According to binary-encounter-Bethe (BEB) theory on G0W0 levels//ωB97X-D3(BJ), gaseous InMe(AsH3) (name: (arsine)(methyl)indium) (remark: not checked against measurements) has an electron-impact ionization rate constant (Maxwellian EEDF, T_e = 2 eV) of 1.2e-15 m³/s, an electron-impact ionization rate constant (Maxwellian EEDF, T_e = 3 eV) of 6.2e-15 m³/s, an electron-impact ionization rate constant (Maxwellian EEDF, T_e = 5 eV) of 2.9e-14 m³/s and an electron-impact ionization rate constant (Maxwellian EEDF, T_e = 10 eV) of 1.2e-13 m³/s.

At the binary-encounter-Bethe (BEB) theory on G0W0 levels//ωB97X-D3(BJ) level, gaseous In(NH3) (name: ammineindium) (remark: not checked against measurements) shows an electron-impact ionization rate constant (Maxwellian EEDF, T_e = 2 eV) of 4.9e-15 m³/s, an electron-impact ionization rate constant (Maxwellian EEDF, T_e = 3 eV) of 1.5e-14 m³/s, an electron-impact ionization rate constant (Maxwellian EEDF, T_e = 5 eV) of 4.1e-14 m³/s and an electron-impact ionization rate constant (Maxwellian EEDF, T_e = 10 eV) of 1.1e-13 m³/s.

At the binary-encounter-Bethe (BEB) theory on G0W0 levels//ωB97X-D3(BJ) level, gaseous Sn(OH)3 (name: trihydroxotin) (remark: not checked against measurements) shows an electron-impact ionization rate constant (Maxwellian EEDF, T_e = 2 eV) of 2e-16 m³/s, an electron-impact ionization rate constant (Maxwellian EEDF, T_e = 3 eV) of 1.7e-15 m³/s, an electron-impact ionization rate constant (Maxwellian EEDF, T_e = 5 eV) of 1.2e-14 m³/s and an electron-impact ionization rate constant (Maxwellian EEDF, T_e = 10 eV) of 6.4e-14 m³/s.

According to binary-encounter-Bethe (BEB) theory on G0W0 levels//ωB97X-D3(BJ), gaseous TaCl5(thf) (name: pentachloro(tetrahydrofuran)tantalum) (remark: not checked against measurements) has an electron-impact ionization rate constant (Maxwellian EEDF, T_e = 2 eV) of 6.6e-16 m³/s, an electron-impact ionization rate constant (Maxwellian EEDF, T_e = 3 eV) of 6.3e-15 m³/s, an electron-impact ionization rate constant (Maxwellian EEDF, T_e = 5 eV) of 4.4e-14 m³/s and an electron-impact ionization rate constant (Maxwellian EEDF, T_e = 10 eV) of 2.4e-13 m³/s.

At the binary-encounter-Bethe (BEB) theory on G0W0 levels//ωB97X-D3(BJ) level, gaseous CoCp(CO)2 (name: dicarbonyl(cyclopentadienyl)cobalt) (remark: not checked against measurements) shows an electron-impact ionization rate constant (Maxwellian EEDF, T_e = 2 eV) of 8e-16 m³/s, an electron-impact ionization rate constant (Maxwellian EEDF, T_e = 3 eV) of 4.9e-15 m³/s, an electron-impact ionization rate constant (Maxwellian EEDF, T_e = 5 eV) of 2.8e-14 m³/s and an electron-impact ionization rate constant (Maxwellian EEDF, T_e = 10 eV) of 1.4e-13 m³/s.

At the binary-encounter-Bethe (BEB) theory on Hartree-Fock orbitals with an ωB97M-V threshold level, gaseous Ni(MeCp) (name: (methylcyclopentadienyl)nickel) (remark: not checked against measurements) shows an electron-impact ionization rate constant (Maxwellian EEDF, T_e = 2 eV) of 1.2e-15 m³/s and an electron-impact ionization rate constant (Maxwellian EEDF, T_e = 3 eV) of 6e-15 m³/s.

At the binary-encounter-Bethe (BEB) theory on G0W0 levels//ωB97X-D3(BJ) level, gaseous HSO2 (name: hydridodioxosulfur) (remark: not checked against measurements) shows an electron-impact ionization rate constant (Maxwellian EEDF, T_e = 2 eV) of 6.3e-17 m³/s, an electron-impact ionization rate constant (Maxwellian EEDF, T_e = 3 eV) of 6.7e-16 m³/s, an electron-impact ionization rate constant (Maxwellian EEDF, T_e = 5 eV) of 5.5e-15 m³/s and an electron-impact ionization rate constant (Maxwellian EEDF, T_e = 10 eV) of 3.4e-14 m³/s.

At the binary-encounter-Bethe (BEB) theory on G0W0 levels//ωB97X-D3(BJ) level, gaseous Ti(NEtMe)4 (name: tetrakis(ethylmethylamido)titanium) (remark: not checked against measurements) shows an electron-impact ionization rate constant (Maxwellian EEDF, T_e = 2 eV) of 2.1e-15 m³/s, an electron-impact ionization rate constant (Maxwellian EEDF, T_e = 3 eV) of 1.4e-14 m³/s, an electron-impact ionization rate constant (Maxwellian EEDF, T_e = 5 eV) of 7.7e-14 m³/s and an electron-impact ionization rate constant (Maxwellian EEDF, T_e = 10 eV) of 3.8e-13 m³/s.

At the binary-encounter-Bethe (BEB) theory on G0W0 levels//ωB97X-D3(BJ) level, gaseous SnMe2(OMe) (name: methoxodimethyltin) (remark: not checked against measurements) shows an electron-impact ionization rate constant (Maxwellian EEDF, T_e = 2 eV) of 6.1e-16 m³/s, an electron-impact ionization rate constant (Maxwellian EEDF, T_e = 3 eV) of 4.1e-15 m³/s, an electron-impact ionization rate constant (Maxwellian EEDF, T_e = 5 eV) of 2.4e-14 m³/s and an electron-impact ionization rate constant (Maxwellian EEDF, T_e = 10 eV) of 1.2e-13 m³/s.

At the binary-encounter-Bethe (BEB) theory on Hartree-Fock orbitals with an ωB97M-V threshold level, gaseous Pd(OH)(dmap) (name: (1-dimethylamino-2-propoxo)(hydroxo)palladium) (remark: not checked against measurements) shows an electron-impact ionization rate constant (Maxwellian EEDF, T_e = 2 eV) of 5e-16 m³/s, an electron-impact ionization rate constant (Maxwellian EEDF, T_e = 3 eV) of 3.8e-15 m³/s, an electron-impact ionization rate constant (Maxwellian EEDF, T_e = 5 eV) of 2.5e-14 m³/s and an electron-impact ionization rate constant (Maxwellian EEDF, T_e = 10 eV) of 1.4e-13 m³/s.

According to binary-encounter-Bethe (BEB) theory on G0W0 levels//ωB97X-D3(BJ), gaseous InCl2(iPr-amd) (name: dichloro(N,N'-diisopropylacetamidinato)indium) (remark: not checked against measurements) has an electron-impact ionization rate constant (Maxwellian EEDF, T_e = 2 eV) of 8.3e-16 m³/s, an electron-impact ionization rate constant (Maxwellian EEDF, T_e = 3 eV) of 7e-15 m³/s, an electron-impact ionization rate constant (Maxwellian EEDF, T_e = 5 eV) of 4.7e-14 m³/s and an electron-impact ionization rate constant (Maxwellian EEDF, T_e = 10 eV) of 2.5e-13 m³/s.

According to binary-encounter-Bethe (BEB) theory on G0W0 levels//ωB97X-D3(BJ), gaseous PhNO2 (name: nitrobenzene) (remark: not checked against measurements) has an electron-impact ionization rate constant (Maxwellian EEDF, T_e = 2 eV) of 3.4e-16 m³/s, an electron-impact ionization rate constant (Maxwellian EEDF, T_e = 3 eV) of 2.9e-15 m³/s, an electron-impact ionization rate constant (Maxwellian EEDF, T_e = 5 eV) of 2e-14 m³/s and an electron-impact ionization rate constant (Maxwellian EEDF, T_e = 10 eV) of 1.1e-13 m³/s.

At the binary-encounter-Bethe (BEB) theory on G0W0 levels//ωB97X-D3(BJ) level, gaseous BeMe (name: methylberyllium) (remark: not checked against measurements) shows an electron-impact ionization rate constant (Maxwellian EEDF, T_e = 2 eV) of 4e-16 m³/s, an electron-impact ionization rate constant (Maxwellian EEDF, T_e = 3 eV) of 2.3e-15 m³/s, an electron-impact ionization rate constant (Maxwellian EEDF, T_e = 5 eV) of 1.2e-14 m³/s and an electron-impact ionization rate constant (Maxwellian EEDF, T_e = 10 eV) of 4.9e-14 m³/s.

At the binary-encounter-Bethe (BEB) theory on G0W0 levels//ωB97X-D3(BJ) level, gaseous Ru(cod)(CO)2 (name: dicarbonyl(1,5-cyclooctadiene)ruthenium) (remark: not checked against measurements) shows an electron-impact ionization rate constant (Maxwellian EEDF, T_e = 2 eV) of 1.8e-15 m³/s, an electron-impact ionization rate constant (Maxwellian EEDF, T_e = 3 eV) of 1.1e-14 m³/s, an electron-impact ionization rate constant (Maxwellian EEDF, T_e = 5 eV) of 5.6e-14 m³/s and an electron-impact ionization rate constant (Maxwellian EEDF, T_e = 10 eV) of 2.6e-13 m³/s.

According to binary-encounter-Bethe (BEB) theory on G0W0 levels//ωB97X-D3(BJ), gaseous IrFCl3 (name: trichlorofluoroiridium) (remark: not checked against measurements) has an electron-impact ionization rate constant (Maxwellian EEDF, T_e = 2 eV) of 2.4e-16 m³/s, an electron-impact ionization rate constant (Maxwellian EEDF, T_e = 3 eV) of 2.5e-15 m³/s, an electron-impact ionization rate constant (Maxwellian EEDF, T_e = 5 eV) of 1.9e-14 m³/s and an electron-impact ionization rate constant (Maxwellian EEDF, T_e = 10 eV) of 1.1e-13 m³/s.

According to binary-encounter-Bethe (BEB) theory on G0W0 levels//ωB97X-D3(BJ), gaseous Ir(EtCp) (name: (ethylcyclopentadienyl)iridium) (remark: not checked against measurements) has an electron-impact ionization rate constant (Maxwellian EEDF, T_e = 2 eV) of 2.7e-15 m³/s, an electron-impact ionization rate constant (Maxwellian EEDF, T_e = 3 eV) of 1.3e-14 m³/s, an electron-impact ionization rate constant (Maxwellian EEDF, T_e = 5 eV) of 5.8e-14 m³/s and an electron-impact ionization rate constant (Maxwellian EEDF, T_e = 10 eV) of 2.3e-13 m³/s.

At the binary-encounter-Bethe (BEB) theory on G0W0 levels//ωB97X-D3(BJ) level, gaseous InClBr2 (name: dibromochloroindium) (remark: not checked against measurements) shows an electron-impact ionization rate constant (Maxwellian EEDF, T_e = 2 eV) of 3.8e-16 m³/s, an electron-impact ionization rate constant (Maxwellian EEDF, T_e = 3 eV) of 3.5e-15 m³/s, an electron-impact ionization rate constant (Maxwellian EEDF, T_e = 5 eV) of 2.3e-14 m³/s and an electron-impact ionization rate constant (Maxwellian EEDF, T_e = 10 eV) of 1.2e-13 m³/s.

At the binary-encounter-Bethe (BEB) theory on G0W0 levels//ωB97X-D3(BJ) level, gaseous SeMe(OtBu) (name: (tert-butoxo)(methyl)selenium) (remark: not checked against measurements) shows an electron-impact ionization rate constant (Maxwellian EEDF, T_e = 2 eV) of 6.9e-16 m³/s, an electron-impact ionization rate constant (Maxwellian EEDF, T_e = 3 eV) of 4.9e-15 m³/s, an electron-impact ionization rate constant (Maxwellian EEDF, T_e = 5 eV) of 3e-14 m³/s and an electron-impact ionization rate constant (Maxwellian EEDF, T_e = 10 eV) of 1.5e-13 m³/s.

At the binary-encounter-Bethe (BEB) theory on G0W0 levels//ωB97X-D3(BJ) level, gaseous Sn(acac) (name: (acetylacetonato)tin) (remark: not checked against measurements) shows an electron-impact ionization rate constant (Maxwellian EEDF, T_e = 2 eV) of 2e-15 m³/s, an electron-impact ionization rate constant (Maxwellian EEDF, T_e = 3 eV) of 9e-15 m³/s, an electron-impact ionization rate constant (Maxwellian EEDF, T_e = 5 eV) of 3.9e-14 m³/s and an electron-impact ionization rate constant (Maxwellian EEDF, T_e = 10 eV) of 1.6e-13 m³/s.

At the binary-encounter-Bethe (BEB) theory on G0W0 levels//ωB97X-D3(BJ) level, gaseous Ni(C2H4)(CO)3 (name: tricarbonyl(ethylene)nickel) (remark: not checked against measurements) shows an electron-impact ionization rate constant (Maxwellian EEDF, T_e = 2 eV) of 5.5e-16 m³/s, an electron-impact ionization rate constant (Maxwellian EEDF, T_e = 3 eV) of 3.5e-15 m³/s, an electron-impact ionization rate constant (Maxwellian EEDF, T_e = 5 eV) of 2.1e-14 m³/s and an electron-impact ionization rate constant (Maxwellian EEDF, T_e = 10 eV) of 1.1e-13 m³/s.

At the binary-encounter-Bethe (BEB) theory on G0W0 levels//ωB97X-D3(BJ) level, gaseous B(O)Me (name: methyloxoboron) (remark: not checked against measurements) shows an electron-impact ionization rate constant (Maxwellian EEDF, T_e = 2 eV) of 4.3e-17 m³/s, an electron-impact ionization rate constant (Maxwellian EEDF, T_e = 3 eV) of 5.7e-16 m³/s, an electron-impact ionization rate constant (Maxwellian EEDF, T_e = 5 eV) of 5.2e-15 m³/s and an electron-impact ionization rate constant (Maxwellian EEDF, T_e = 10 eV) of 3.4e-14 m³/s.

According to binary-encounter-Bethe (BEB) theory on Hartree-Fock orbitals with an ωB97M-V threshold, gaseous PCl2(hmds) (name: (bis(trimethylsilyl)amino)dichlorophosphine) (remark: not checked against measurements) has an electron-impact ionization rate constant (Maxwellian EEDF, T_e = 2 eV) of 6e-16 m³/s, an electron-impact ionization rate constant (Maxwellian EEDF, T_e = 3 eV) of 5.4e-15 m³/s, an electron-impact ionization rate constant (Maxwellian EEDF, T_e = 5 eV) of 3.9e-14 m³/s and an electron-impact ionization rate constant (Maxwellian EEDF, T_e = 10 eV) of 2.2e-13 m³/s.

According to binary-encounter-Bethe (BEB) theory on G0W0 levels//ωB97X-D3(BJ), gaseous CF3OCF3 (name: bis(trifluoromethyl) ether) (remark: not checked against measurements) has an electron-impact ionization rate constant (Maxwellian EEDF, T_e = 2 eV) of 1.5e-17 m³/s, an electron-impact ionization rate constant (Maxwellian EEDF, T_e = 3 eV) of 3e-16 m³/s, an electron-impact ionization rate constant (Maxwellian EEDF, T_e = 5 eV) of 4.1e-15 m³/s and an electron-impact ionization rate constant (Maxwellian EEDF, T_e = 10 eV) of 3.8e-14 m³/s.

According to binary-encounter-Bethe (BEB) theory on G0W0 levels//ωB97X-D3(BJ), gaseous Mo(EtCp)(NO) (name: (ethylcyclopentadienyl)(nitrosyl)molybdenum) (remark: not checked against measurements; a ground state's spin is unsure) has an electron-impact ionization rate constant (Maxwellian EEDF, T_e = 2 eV) of 2e-15 m³/s, an electron-impact ionization rate constant (Maxwellian EEDF, T_e = 3 eV) of 1e-14 m³/s, an electron-impact ionization rate constant (Maxwellian EEDF, T_e = 5 eV) of 5.1e-14 m³/s and an electron-impact ionization rate constant (Maxwellian EEDF, T_e = 10 eV) of 2.2e-13 m³/s.

According to binary-encounter-Bethe (BEB) theory on G0W0 levels//ωB97X-D3(BJ), gaseous GeH2Cl2 (name: dichlorogermane) (remark: not checked against measurements) has an electron-impact ionization rate constant (Maxwellian EEDF, T_e = 2 eV) of 1.8e-16 m³/s, an electron-impact ionization rate constant (Maxwellian EEDF, T_e = 3 eV) of 1.9e-15 m³/s, an electron-impact ionization rate constant (Maxwellian EEDF, T_e = 5 eV) of 1.4e-14 m³/s and an electron-impact ionization rate constant (Maxwellian EEDF, T_e = 10 eV) of 7.7e-14 m³/s.

At the binary-encounter-Bethe (BEB) theory on Hartree-Fock orbitals with an ωB97M-V threshold level, gaseous Bi(OMe)3 (name: trimethoxobismuth) (remark: not checked against measurements) shows an electron-impact ionization rate constant (Maxwellian EEDF, T_e = 2 eV) of 3.4e-16 m³/s, an electron-impact ionization rate constant (Maxwellian EEDF, T_e = 3 eV) of 2.9e-15 m³/s and an electron-impact ionization rate constant (Maxwellian EEDF, T_e = 5 eV) of 2e-14 m³/s.

At the binary-encounter-Bethe (BEB) theory on G0W0 levels//ωB97X-D3(BJ) level, gaseous Sc(OMe)3 (name: trimethoxoscandium) (remark: not checked against measurements) shows an electron-impact ionization rate constant (Maxwellian EEDF, T_e = 2 eV) of 4.7e-16 m³/s, an electron-impact ionization rate constant (Maxwellian EEDF, T_e = 3 eV) of 3.8e-15 m³/s, an electron-impact ionization rate constant (Maxwellian EEDF, T_e = 5 eV) of 2.4e-14 m³/s and an electron-impact ionization rate constant (Maxwellian EEDF, T_e = 10 eV) of 1.3e-13 m³/s.

According to binary-encounter-Bethe (BEB) theory on Hartree-Fock orbitals with an ωB97M-V threshold, gaseous Hf(NMe2)3(OMe) (name: tris(dimethylamido)(methoxo)hafnium) (remark: not checked against measurements) has an electron-impact ionization rate constant (Maxwellian EEDF, T_e = 2 eV) of 1.3e-15 m³/s and an electron-impact ionization rate constant (Maxwellian EEDF, T_e = 3 eV) of 8e-15 m³/s.

According to binary-encounter-Bethe (BEB) theory on G0W0 levels//ωB97X-D3(BJ), gaseous SiHCl2I (name: dichloroiodosilane) (remark: not checked against measurements) has an electron-impact ionization rate constant (Maxwellian EEDF, T_e = 2 eV) of 4.1e-16 m³/s, an electron-impact ionization rate constant (Maxwellian EEDF, T_e = 3 eV) of 3.5e-15 m³/s, an electron-impact ionization rate constant (Maxwellian EEDF, T_e = 5 eV) of 2.3e-14 m³/s and an electron-impact ionization rate constant (Maxwellian EEDF, T_e = 10 eV) of 1.2e-13 m³/s.

According to binary-encounter-Bethe (BEB) theory on G0W0 levels//ωB97X-D3(BJ), gaseous SnMeI2 (name: diiodo(methyl)tin) (remark: not checked against measurements) has an electron-impact ionization rate constant (Maxwellian EEDF, T_e = 2 eV) of 1.2e-15 m³/s, an electron-impact ionization rate constant (Maxwellian EEDF, T_e = 3 eV) of 8e-15 m³/s, an electron-impact ionization rate constant (Maxwellian EEDF, T_e = 5 eV) of 4.2e-14 m³/s and an electron-impact ionization rate constant (Maxwellian EEDF, T_e = 10 eV) of 1.8e-13 m³/s.

At the binary-encounter-Bethe (BEB) theory on Hartree-Fock orbitals with an ωB97M-V threshold level, gaseous VO(OH)2 (name: dihydroxooxovanadium) (remark: not checked against measurements; its ionization threshold is unsure) shows an electron-impact ionization rate constant (Maxwellian EEDF, T_e = 2 eV) of 8.2e-17 m³/s, an electron-impact ionization rate constant (Maxwellian EEDF, T_e = 3 eV) of 8e-16 m³/s and an electron-impact ionization rate constant (Maxwellian EEDF, T_e = 5 eV) of 6.4e-15 m³/s.

At the binary-encounter-Bethe (BEB) theory on G0W0 levels//ωB97X-D3(BJ) level, gaseous Mo(Me-amd) (name: (N,N'-dimethylacetamidinato)molybdenum) (remark: not checked against measurements) shows an electron-impact ionization rate constant (Maxwellian EEDF, T_e = 2 eV) of 2.7e-15 m³/s, an electron-impact ionization rate constant (Maxwellian EEDF, T_e = 3 eV) of 1.2e-14 m³/s, an electron-impact ionization rate constant (Maxwellian EEDF, T_e = 5 eV) of 5.2e-14 m³/s and an electron-impact ionization rate constant (Maxwellian EEDF, T_e = 10 eV) of 2e-13 m³/s.